First-principles data

At the r2SCAN level, Sn2InBr5 (I4/mcm) (remark: or more) shows an electron mass in the heaviest direction of 50 mₑ.